- gas-phase reaction WF6 + Si(CH3)(OSiH3)3 → W(CH3)F5 + SiF(OSiH3)3, second reactant: a molecular model of a methyl; surface modeled: a low-k organosilicate: ωB97X-D3(BJ) r(W–F) of the reacting bond in the first reactant 1.84 Å, Mayer bond order of the first reactant's reacting tungsten–fluorine bond 1.09, Hirshfeld stockholder charge of the first reactant's tungsten atom 0.99 e, reacting Si-C bond distance in reactant 2 1.84 Å, Mayer bond order of the second reactant's reacting silicon–carbon bond 1.22, Hirshfeld atomic charge of Si at the reaction center in reactant 2 0.57 e
- gaseous WF5Cl, name: chloropentafluorotungsten: ωB97X-D3(BJ) W–F interatomic distance (central atom to ligand) 1.836 Å, W–Cl separation 2.257 Å, smallest Cl–W–F bond angle 91 deg, θ_max(Cl–W–F) 180 deg, narrowest F–W–F angle 89 deg, largest angle subtended at W by two F atoms 178 deg
- bimolecular gas-phase insertion step SiH2 + WF6 → W(SiH2F)F5: ωB97X-D3(BJ) r(W–F) of the reacting bond in the first reactant 1.84 Å, Mayer bond order of the first reactant's reacting tungsten–fluorine bond 1.09, Hirshfeld stockholder charge of the first reactant's tungsten atom 0.99 e
- gaseous WF4⁺, doublet, cation of: tungsten tetrafluoride: ωB97X-D3(BJ) W–F interatomic distance (central atom to ligand) 1.792 Å, narrowest F–W–F angle 101 deg, largest angle subtended at W by two F atoms 129 deg
- gaseous WF2⁺, quartet, cation of: tungsten difluoride: ωB97X-D3(BJ) W–F interatomic distance (central atom to ligand) 1.792 Å, angle F-W-F 155 deg
- gas-phase ligand-exchange reaction WF6 + BCl3 → WClF5 + BCl2F: ωB97X-D3(BJ) r(W–F) of the reacting bond in the first reactant 1.84 Å, Mayer bond order of the first reactant's reacting tungsten–fluorine bond 1.09, Hirshfeld stockholder charge of the first reactant's tungsten atom 0.99 e, reacting B-Cl bond distance in reactant 2 1.74 Å, Mayer bond order of the second reactant's reacting boron–chlorine bond 1.33, Hirshfeld charge of the boron atom in the second reactant 0.16 e
- the transition state of the gas-phase reaction WF6 + SiH(OSiH3)3 → W(Si(OSiH3)3)F5 + HF, singlet path; second reactant: a molecular model of a hydride; surface modeled: silica: ωB97X-D3(BJ) r_W–F (breaking bond) 2.12 Å, MBO of the breaking W–F bond 0.55, r_H–Si (breaking bond) 1.83 Å, MBO of the breaking H–Si bond 0.24, length of the forming W–Si bond 2.80 Å, MBO(W···Si) for the bond being formed 0.60
- gaseous WF, name: tungsten monofluoride: ωB97X-D3(BJ) W–F separation 1.899 Å
- pre-reaction complex of the gas-phase reaction WF6 + Si(OSiH3)3 → WF5 + SiF(OSiH3)3, doublet; second reactant: a molecular model of an E′ centre, which is a threefold Si with an unpaired electron; surface modeled: silica: ωB97X-D3(BJ) tungsten–fluorine distance for the bond that the reaction cleaves 1.84 Å, Mayer bond index of the W-F bond that the reaction cleaves 1.04, separation of the silicon and fluorine atoms between which the reaction forms a bond 3.32 Å, bond order (Mayer) of the Si–F bond formed on going from reactants to products 0.00
- gaseous WF3Cl3, name: trichlorotrifluorotungsten: ωB97X-D3(BJ) W–F interatomic distance (central atom to ligand) 1.838 Å, minimum W–Cl distance between central atom and ligand 2.259 Å, longest W–Cl distance from the central atom to a ligand 2.271 Å, narrowest Cl–W–Cl angle 91 deg, largest angle subtended at W by two Cl atoms 177 deg, smallest Cl–W–F bond angle 88 deg
- gaseous WF5(OtBu), name: (tert-butoxo)pentafluorotungsten: ωB97X-D3(BJ) W–F interatomic distance (central atom to ligand) 1.852 Å, W–O separation 1.793 Å, narrowest F–W–F angle 87 deg, largest angle subtended at W by two F atoms 175 deg, smallest F–W–O bond angle 91 deg, θ_max(F–W–O) 177 deg
- bimolecular gas-phase insertion step SiCl2 + WF6 → W(SiCl2F)F5: ωB97X-D3(BJ) interatomic distance of the former W–F bond in the product 3.46 Å, MBO(W···F) for the cleaved bond in the product 0.00, r(W–Si) for the bond formed in the product 2.55 Å, product Mayer bond order for the newly created W–Si bond 0.87, r(Si–F) for the bond formed in the product 1.58 Å, product Mayer bond order for the newly created Si–F bond 1.20
- gas-phase ligand-exchange reaction WOF4 + Si2H6 → WH(O)F3 + SiH3SiH2F: ωB97X-D3(BJ) r(W–F) of the reacting bond in the first reactant 1.85 Å, Mayer bond order of the first reactant's reacting tungsten–fluorine bond 1.02, Hirshfeld stockholder charge of the first reactant's tungsten atom 1.01 e, reacting Si-H bond distance in reactant 2 1.49 Å, Mayer bond order of the second reactant's reacting silicon–hydrogen bond 0.95, Hirshfeld atomic charge of Si at the reaction center in reactant 2 0.2 e
- proton-transfer transition state of the gas-phase ligand exchange WF6 + CH3CH(CH3)OH → W(CH3CH(CH3)O)F5 + HF, singlet path: ωB97X-D3(BJ) r_W–F (breaking bond) 2.24 Å, MBO of the breaking W–F bond 0.45, r_H–O (breaking bond) 1.27 Å, MBO of the breaking H–O bond 0.34, length of the forming W–O bond 1.99 Å, MBO(W···O) for the bond being formed 0.86